r²SCAN+rVV10 predicts that a short-circuited Ru(0001)/ZrO2(111)/Ru(0001) capacitor with a polar Pca2_1 film (6 cation planes thick, hcp Ru strained to fit the film, abrupt single-domain model, polarization counted from cubic fluorite, polarized from bottom to top, with one O vacancy in the outermost layer at the bottom interface, one per 46 Å², neutral cell, planes counted from the interface that the polarization points away from) (remark: not checked against measurements) has an average cation charge from Bader analysis in cation layer 1 of 2.50 e, an average cation charge from Bader analysis in cation layer 2 of 2.68 e, an average cation charge from Bader analysis in cation layer 3 of 2.68 e, an average cation charge from Bader analysis in cation layer 4 of 2.68 e, an average cation charge from Bader analysis in cation layer 5 of 2.68 e and an average cation charge from Bader analysis in cation layer 6 of 2.52 e.

rev-vdW-DF2//r²SCAN+rVV10 gives ZnEt2 adsorbed on hydroxylated monoclinic HfO2(-111), with 2.3 terminal OH and 2.3 bridging OH per nm² (coverage 0.76 per nm², intact) (remark: not checked against measurements) an adsorption energy (negative if bound) of -1.03 eV.

RPBE//rev-vdW-DF2 predicts that cyclo[C(CH2CH3)CH2CH2CH2CH] adsorbed on Al/Ir-terminated IrAl(110) (remark: the same calculation in rev-vdW-DF2 missed its lab check) has an adsorption energy E_ads (negative = bound) of 0.20 eV and an E_f (vs. CH4(g), H2(g)) of 7.00 eV.

HSE06 on r²SCAN geometries gives an O atom (bonded to 1 In, 1 Ga and 1 Zn; 2.85 Å from the defect) at an O vacancy holding one H (charge +1; as H on metal; the missing O was bonded to 1 In, 1 Ga and 2 Zn; nearest metals Ga at 1.9 Å, Zn at 2.4 Å, Zn at 2.5 Å, In at 2.8 Å and Ga at 3.3 Å) in melt-quenched amorphous InGaZnO4 (quench rate 270 K/ps) (remark: such values missed their lab check; a learned potential made the glass) an electric quadrupole coupling constant C_Q of the O-17 nucleus of 5.38 MHz.